{"formula": "TaMn", "sg": "R-3m", "xc": "r2SCAN meta-GGA", "total magnetic moment per atom [μ_B/atom]": 0.00}
{"formula": "K7Ti7SbTe13", "sg": "R3", "xc": "r2SCAN meta-GGA", "remark": "the magnetic order is undecided", "total magnetic moment per atom [μ_B/atom]": 0.21}
{"formula": "LiMg5Ni2O8", "sg": "Immm", "xc": "r2SCAN+U", "modulus of rigidity [GPa]": 120, "Young's modulus (Y) [GPa]": 290}
{"formula": "Li4CuTiSi2O9", "sg": "P4mm", "xc": "r2SCAN meta-GGA", "E_f [eV/atom]": -2.57}